{"formula": "Ge_2O≡Ge dangling bond near the Ge(001)/HfO2 interface", "case": "0.4 Å into the Ge from interface 2, the lower (001) face of Ge against HfO2, total charge 0, reaction: among the atoms of Ge-H + HF, a step that breaks Ge-H, O-Hf, Hf-O, O-H and Hf-F and forms Ge-F, Hf-O and H-H", "xc": "r²SCAN", "remark": "one path at one site in one model; a more direct path may be much lower; an end point may not be fully relaxed; may include a change elsewhere in the stack; the climb out of an intermediate well exceeds this barrier; more than one step, with one saddle converged; not checked against measurements", "ETS − EFS [eV]": 0.21}
{"formula": "Nb(CH3)3Cl2 + SiCl2 → Nb(SiCl3)(CH3)3Cl (insertion, gas phase)", "xc": "ωB97X-D3(BJ)", "first reactant's reacting Nb–Cl bond length [Å]": 2.32, "MBO of the reacting Nb–Cl bond in reactant 1": 1.15, "Hirshfeld charge of Nb in the first reactant [e]": 0.79}
{"formula": "gaseous In(O)Me", "case": "name: methyloxoindium", "xc": "G0W0@ωB97X-D3(BJ)//ωB97X-D3(BJ)", "remark": "not checked against measurements", "binding energy of occupied level 8, counted from the highest, with levels of like energy grouped [eV]": 27.1}
{"formula": "the aqueous cleavage of the Sn-O bond of Sn(OH)3-OSn(OH)3 (a cluster model of SnO2) by H3PO4", "case": "6 further explicit waters, etchant at 1 mol/L, a path on which the metal first binds the new group", "xc": "r2SCAN-D4/SMD//B3LYP-D4", "remark": "this method missed its lab check; the change with temperature is unreliable; the metal has fewer neighbors than in many solids, so may react far more easily than its film; the metal may hold too few waters; ωB97M-V's barriers on metals are below measured ones; forms with a further bridge, which can be much lower, were left out", "log10 of the per-bond transition state theory rate in s⁻¹ at 80 °C in 1 M etchant": 3.8, "log10 of the per-bond transition state theory rate in s⁻¹ at 160 °C in 1 M etchant": 5.6}
{"formula": "zinc blende InP", "case": "nearest-neighbor P_{In}–P_{In} pair, q = -2", "xc": "r²SCAN", "remark": "such values missed their lab check, which had only other elements; one k-point can split like atoms by about 0.3 eV", "initial-state P 2p core-level binding energy shift relative to the pristine crystal for an atom 1.5 Å from the defect center [eV]": 0.43, "initial-state P 2p core-level binding energy shift relative to the pristine crystal for an atom 1.7 Å from the defect center [eV]": -0.43, "initial-state P 2p core-level binding energy shift relative to the pristine crystal for an atom 1.8 Å from the defect center [eV]": 0.67, "initial-state ΔEB(P 2p), defective minus perfect crystal, for a single atom 2.7 Å from the defect centre (lower signed value of 2 site types there) [eV]": 0.01, "P 2p BE shift vs. defect-free bulk in the initial-state approximation (single atom 2.7 Å from the defect centre, higher-valued of 2 environments at this distance) [eV]": 0.16, "initial-state P 2p core-level binding energy shift relative to the pristine crystal for an atom 3.5 Å from the defect center [eV]": 0.00}
{"formula": "ferroelectric orthorhombic HfO2", "case": "nearest-neighbor Si_{Hf}–Al_{Hf} pair, charge -1, C1 symmetry, local vibrational mode: the 2nd highest of 3, mainly a stretch of O-Si", "xc": "HSE06 at r2SCAN's lattice", "remark": "its lab check passed, but had no case like this", "wave number within the harmonic approximation [cm^-1]": 899}
{"formula": "Ta4N3", "sg": "I4/mmm", "case": "Mo migration by the interstitial mechanism, vacancy-ordered rock-salt structure", "xc": "r²SCAN", "remark": "not checked against measurements; the ideal crystal is unstable in this method; a lower path may be missing", "migration barrier in all three dimensions [eV]": 2.55, "solution energy at the highest saddle point, relative to bulk Mo [eV]": 10.92}
{"formula": "Ge(100)-(2×1) with two H atoms per dimer, one at each end", "case": "surface Ge atom (bonded to H and 2 Ge, and to O of the adsorbate; 0.1 Å above the adsorbate-free surface's top heavy atom; one of 2 alike) beside reacted O2 (inserted into a surface Ge-Ge bond), areal coverage of 0.78 per square nanometer", "xc": "HSE06 ΔSCF on r2SCAN+rVV10 geometries", "remark": "a 3p hole stands in for the 3d one; other products may be lower", "EB(Ge 3d5/2) (adsorbate-free surface E_vac = 0, calibrated to one experimental line) [eV]": 34.41, "binding energy offset of the germanium 3d5/2 photoemission peak from the substrate's own peak [eV]": 0.70}
{"formula": "the reaction CHCHCHC* → CHCHC* + CH* on Al/Cu-terminated θ-CuAl2(101)", "xc": "rev-vdW-DF2", "remark": "this method missed its lab check", "Ea from the adsorbed reactant [eV]": 1.44}
{"formula": "Al1 Os1", "sg": "Pm-3m, No. 221", "case": "vacancy-mediated migration of In, occupying the Os lattice site, associated with a missing Os atom", "xc": "PBEsol on r2SCAN geometries", "remark": "not checked against measurements; an upper bound; activation energies built on it missed their lab check", "migration barrier in all three dimensions [eV]": 3.14, "E_saddle,max (solute hops) − E_min (solute–vacancy pair) [eV]": 2.16}
{"formula": "intermediate in the insertion reaction CoCl2 + SiF2 → Co(SiClF2)Cl in the gas phase", "case": "quartet, with both the old and the new bonds", "xc": "PW6B95-D3(BJ)//ωB97X-D3(BJ)", "remark": "not checked against measurements", "H(298 K) − ΣH(free reactants, 298 K) [kJ/mol]": -88.7}
{"formula": "NH2/H-terminated Si(100)-(2×1) (one of each per dimer, all NH2 on the same side of the dimer row)", "case": "band of the N-C stretch of CH2 bonded to C and N (mixed with the C-C stretch of CH3 bonded to C; wag of NH2 bonded to Hf and Si; the lower in wavenumber of 2 such; one mode per cell) at the reacting site after the step N-H* + Hf(NEtMe)4 → N-Hf(NEtMe)3* + HNEtMe, computational cell 1.2 nm² in area", "xc": "r2SCAN+rVV10", "remark": "not checked against measurements; the product may have lower forms", "IR intensity per cell from the dynamic dipole normal to the surface [km/mol]": 6.5}
{"formula": "the aqueous cleavage of the Ge-N bond of GeF3-NH2 (a cluster model of the oxidised surface of a nitride of Ge) by water", "case": "3 further explicit waters, in pure water, associative path", "xc": "r2SCAN-D4/SMD//B3LYP-D4", "remark": "this method missed its lab check; no saddle was found, so a constrained structure stands in for it", "activation free energy from the separated reactants to the first transition state (Ge–O bond formation) at 25 °C [kJ/mol]": 25.3}
{"formula": "SiH3SiHSiH3 on Si-terminated NbSi2(10-12) with 6.5 Br atoms per nm² preadsorbed", "case": "slab area 1.53 × 10⁻¹⁴ cm² per cell", "xc": "rev-vdW-DF2", "remark": "the surface itself rearranges; the layer rearranges into a higher form than its reference, and a lower one may exist; an adsorbed state may be short-lived", "shortest adsorbate-surface Si-Si bond length [Å]": 2.38, "r_max(Si–H), adsorbate-internal bonds [Å]": 1.50, "longest Si–Si bond in the adsorbed species [Å]": 2.36}
{"formula": "reaction Rh(CH2CHCHCH2)(Cp)* → Rh(CH2CHCCH2)(Cp)* + H* on Rh(111)", "xc": "harmonic transition-state theory on RPBE//rev-vdW-DF2", "remark": "an adsorbate's ring lies on the surface, and has nearly left its metal", "log10 kf(200 °C) in s⁻¹": 4.5, "log10 kf(300 °C) in s⁻¹": 5.9, "log10 kf(400 °C) in s⁻¹": 6.8}
{"formula": "sapphire (Al2O3)", "case": "nearest-neighbor Zr_{Al}–Ga_{Al} pair, q = +1", "xc": "r²SCAN", "average partial charge from Bader analysis of 3 oxygen atoms 1.5 Å away from the defect center [e]": -1.53, "average partial charge from Bader analysis of 3 oxygen atoms 2.8 Å away from the defect center [e]": -1.56, "average partial charge from Bader analysis of 3 oxygen atoms 2.9 Å away from the defect center [e]": -1.55, "average partial charge from Bader analysis of 3 aluminum atoms 2.9 Å away from the defect center [e]": 2.52, "average partial charge from Bader analysis of 2 aluminum atoms 3.0 Å away from the defect center [e]": 2.52}
{"formula": "amorphous oxide of In and Zn in the atomic ratio 1:2", "case": "O atom (neighbours Zn at 1.92 Å (which has 4 O), In at 2.08 Å (5 O), Zn at 2.14 Å (4 O), In at 2.20 Å (6 O)), defect-free quenched configuration #2, spectral broadening 1 eV, measured ZnO peak used as the energy calibration standard", "xc": "r2SCAN with a full core hole", "remark": "not checked against measurements; a learned potential made the glass", "σ_peak (O K-edge absorption, 1st of 4 peaks) [Mb]": 1.04, "O K-edge absorption cross section at the 2nd of 4 peaks [Mb]": 0.80, "O K-edge NEXAFS cross section at the 3rd of 4 maxima [Mb]": 0.73, "maximum cross-section of the 4th of 4 peaks in the O K-edge absorption spectrum [Mb]": 0.58}
{"formula": "amorphous InGaZnO4 generated with a cooling rate of 270 K/ps", "case": "O atom (neighbours In at 2.05 Å (which has 5 O), In at 2.08 Å (6 O), In at 2.12 Å (6 O); 3.73 Å from the defect) at an O vacancy (charge 0; the missing O was bonded to 2 In and 1 Ga; nearest metals Ga at 1.1 Å, In at 2.0 Å, In at 3.0 Å, Zn at 3.2 Å and In at 3.6 Å), broadening width 1 eV, energies corrected to reproduce the experimental peak in ZnO", "xc": "LAK with a full core hole on r2SCAN geometries", "remark": "such values missed their lab check; a learned potential made the glass; includes a lasting rearrangement of the glass", "oxygen K-edge XAS onset (0.25 Mb cross-section threshold) [eV]": 530.98, "O K-edge XAS centroid (528–548 eV) [eV]": 538.44, "location of the 1st of 4 maxima in the O K-edge absorption cross-section [eV]": 532.5, "position of the 2nd of 4 oxygen K-edge absorption peaks [eV]": 538.2, "O K-edge XAS peak energy E_peak (3rd of 4) [eV]": 539.9, "position of the 4th of 4 absorption peaks at the O K edge [eV]": 545.4}
{"formula": "aqueous ligand exchange reaction [SiO2(OH)2]²⁻ + C6H6O3 → [SiO2(C6H5O3)(OH)]²⁻ + H2O", "case": "ligand, in any protonation state: maltolate", "xc": "LC-ωPBE-D3(BJ)/SMD//B3LYP-D4 with no outer waters", "remark": "not checked against measurements, and ωB97M-V/SMD's mean absolute error on binding constants is 9.3 log units", "logarithmic equilibrium constant log K at 25 °C": -2.0}
{"formula": "AlN(10-10) surface with one NH2 on every surface Al atom and one H on every surface N atom", "case": "etch step *Al + *NH2 + HCl(g) + H2O(g) → *Al-Cl + H2O(g) + NH3(g) (HCl turning NH2 into NH3, with H2O as the proton's relay), simulation box with 0.93 nm² in-plane area", "xc": "r2SCAN+rVV10", "remark": "the saddle covers only a later part of the step", "zero-point correction to the activation barrier (from the start of the path) [eV]": -0.03, "vibrational zero-point correction to the saddle-point energy relative to the infinitely separated reactants [eV]": 0.27}
{"formula": "single W adatom on the Mo(110) surface whose outermost layer is one-quarter Pb", "xc": "PBEsol", "remark": "not checked against measurements; the adatom is metastable, as it's lower once it enters or rearranges the surface; the added element's arrangement is assumed", "minimum activation energy for surface diffusion by hopping [eV]": 1.910, "surface exchange barrier [eV]": 1.721}
{"formula": "ordered Hf0.5Zr0.5O2", "sg": "Cmmm, No. 65", "case": "point defect Pd_{Zr}", "xc": "DD-RSH-CAM", "remark": "less sure for a partly filled d or f shell; a charge may not be stable", "(0/1-) charge transition level above the VBM [eV]": 2.66, "(0/1-) charge transition level below the CBM [eV]": 3.86, "(1-/2-) charge transition level above the VBM [eV]": 2.73, "(1-/2-) charge transition level below the CBM [eV]": 3.79}
{"formula": "the gas-phase ligand exchange HfH(CH3O)3 + SiH4 → HfH2(CH3O)2 + SiH3OCH3", "xc": "ωB97M-V//ωB97X-D3(BJ)", "remark": "not checked against measurements", "enthalpy of reaction at 298 K [kJ/mol]": 97.7, "ΔrG(100 °C, 1 bar) [kJ/mol]": 83.1, "ΔrG(200 °C, 1 bar) [kJ/mol]": 78.2, "ΔrG(300 °C, 1 bar) [kJ/mol]": 73.0, "ΔrG(400 °C, 1 bar) [kJ/mol]": 67.6}
{"formula": "oxygen-vacancy–fluorine complex near the interface of an amorphous HfO2 film on amorphous InGaZnO4", "case": "1.9 angstroms inside the HfO2 (amorphous) from interface 1", "xc": "r²SCAN", "remark": "one site in one model; includes a wider rearrangement of the stack; a lower state of another sort isn't counted; a lower structure may be missing; not checked against measurements", "EB, positive when bound, relative to interstitial F 5.5 Å deep in amorphous HfO2, EF = E_VBM of amorphous InGaZnO4 [eV]": 0.91, "EB, positive when bound, relative to interstitial F 5.5 Å deep in amorphous HfO2, EF at the centre of the amorphous InGaZnO4 gap [eV]": 0.91}
{"formula": "bare anatase TiO2(001)", "case": "etch step *TiCl + HCl(g) → *TiCl-Cl + H (on 1 O) (HCl splitting its H-Cl bond; once the site has reacted with 1 HCl), 1.28 nm² cell", "xc": "RPBE//r2SCAN+rVV10", "remark": "not checked against measurements; other bonds change too; the product isn't quite the equation's; the surface is metastable, as it has a lower form", "reaction energy relative to the separated reactants [eV]": -0.07}
{"formula": "zinc-blende ZnSe", "sg": "F-43m", "case": "Cl on Se's site, charge +1", "xc": "r²SCAN", "remark": "such values missed their lab check, which had only other elements", "initial-state Zn 2p core-level binding-energy shift relative to the perfect crystal, averaged over 4 atoms 2.6 Å from the defect center [eV]": 0.58, "initial-state Se 3d core-level binding-energy shift relative to the perfect crystal, averaged over 11 atoms 4.0 Å from the defect center [eV]": 0.39}
{"formula": "interfacial Ge dangling bond (Si₂Ge back-bonds) at SiO2 on unstrained Si0.5Ge0.5(001)", "case": "0.5 Å into the Si0.5Ge0.5 from interface 2, total charge 0, reaction: Ge-H + H′2 → Ge-H′ + HH′", "xc": "HSE06", "remark": "one path at one site in one model; this method missed its lab check", "Ea,fwd [eV]": 2.20, "ETS − EFS [eV]": 2.20, "ΔE_rxn [eV]": 0.00}
{"formula": "CHCCHCHCHC* → CCHCHCHCC* + H* on Al/Ru-terminated RuAl(110)", "xc": "RPBE//rev-vdW-DF2", "Ea from the adsorbed reactant [eV]": 0.76}
{"formula": "amorphous oxide of In and Ga in the atomic ratio 1:1", "case": "Ga atom (bonded to 4 O; 3.61 Å from the defect) at an O vacancy (charge 0; the missing O was bonded to 3 In and 1 Ga; nearest metals Ga at 1.6 Å, In at 2.1 Å, In at 2.6 Å, In at 2.6 Å and Ga at 3.6 Å)", "xc": "LAK on r2SCAN geometries", "remark": "such values missed their lab check; a learned potential made the glass", "nuclear quadrupole coupling constant C_Q of ⁷¹Ga [MHz]": 15.6}
{"formula": "(111) surface of β-PbF2", "case": "reaction Pb* + 2 F* + 2 Al(CH3)3(g) → Pb vacancy + Pb(CH3)2(g) + 2 AlF(CH3)2(g) at a top Pb atom (originally bonded to 7 F), periodic surface cell, 1.35 nm² in area", "xc": "HSE06-D3(BJ)//r2SCAN+rVV10", "remark": "r2SCAN+rVV10 missed its lab check on which materials etch; may include a rearrangement of the surface; the vacancy's form may be peculiar to r2SCAN+rVV10", "ΔE_rxn per atom removed (overall reaction) [eV]": 1.92}
{"formula": "interstitial Au in amorphous HfO2", "case": "total cell charge 0, mean over cells of the lowest-energy site", "xc": "r2SCAN+rVV10 on r2SCAN geometries", "remark": "not checked against measurements; a learned potential made the glass", "solution energy referenced to bulk Au [eV]": 2.64, "insertion energy relative to an isolated Au atom [eV]": -1.17}
{"formula": "In-Ga-Zn oxide (amorphous, 4:1:1 metal atomic ratio)", "case": "O atom (bonded to 3 In and 1 Ga; 3.28 Å from the defect) at an O vacancy holding one H (charge -1; as H on metal; the missing O was bonded to 2 In, 1 Ga and 1 Zn; nearest metals In at 1.7 Å, Ga at 1.8 Å, Zn at 2.3 Å, In at 2.5 Å and Zn at 3.8 Å)", "xc": "r²SCAN", "remark": "such values missed their lab check; a learned potential made the glass; metals trap two of the electrons, and in HSE06 such forms are almost never as stable as charge +1", "electric quadrupole coupling constant C_Q of the O-17 nucleus [MHz]": 2.69, "EFG asymmetry parameter η": 0.27}